Computed values

- Sr2La4Sb3O2 (I4/mmm): r²SCAN+rVV10 wavelength of the reflectance dip 630 nm, reflectance at the dip 22 %
- AuErSn (P6_3mc, No. 186): r2SCAN 400–700 nm absorption cross section per volume of a sphere in water in the small-particle limit 9.6 μm²/μm³, 700–1350 nm absorption cross section per volume of a sphere in water in the small-particle limit 2.6 μm²/μm³
- GaO6PdRh (P4_2nm, No. 102): r2SCAN minimum Rh–O interatomic distance 1.94 Å, minimum Ga–O interatomic distance 1.95 Å, minimum Pd–O interatomic distance 1.97 Å
- LiBr·H2O (Cmcm, No. 63): r²SCAN+SOC VB spin splitting 0.00 meV, spin-splitting coefficient α_VB 0.00 eV Å, spin splitting Δ_CB 0.00 meV, spin-splitting strength α in the conduction band 0.00 eV Å
- P4Re3 (C2/m, No. 12): r2SCAN ΔH_f -0.4 eV/atom
- YAgZn (C2/m): r2SCAN stiffness matrix element C44 20.5 GPa, stiffness matrix element C55 20.0 GPa, stiffness matrix element C66 21.4 GPa, stiffness matrix element C15 1.5 GPa, stiffness matrix element C25 8.5 GPa, stiffness matrix element C35 3.8 GPa
- C9H7NS (P2_12_12_1, No. 19): r²SCAN+rVV10 m_e*[100] 2.5 mₑ, b-axis electron effective mass 8.6 mₑ, electron effective mass along c 23 mₑ
- Ca3Ga4Pt4 (I-43m, No. 217): r2SCAN imaginary part of the interband dielectric function at 3 eV 8.3, imaginary part of the interband dielectric function at 5 eV 6.0
- Ti2Ta3W (P-1): r2SCAN D(E_F) 1.15 per eV per atom
- CuNiS2 (I-42d): r2SCAN imaginary part of the interband dielectric function at 0.5 eV 62, imaginary part of the interband dielectric function at 0.75 eV 95, imaginary part of the interband dielectric function at 1 eV 49, imaginary part of the interband dielectric function at 1.25 eV 23, imaginary part of the interband dielectric function at 1.5 eV 11, imaginary part of the interband dielectric function at 2 eV 4.3
- FeSnF6·6H2O (R-3): HSE06 magnitude of the largest Fe magnetic moment within atomic spheres 3.53 μB
- MgScZn2 (Fm-3m, No. 225): r2SCAN imaginary part of the interband dielectric function at 3 eV 20, imaginary part of the interband dielectric function at 5 eV 7.2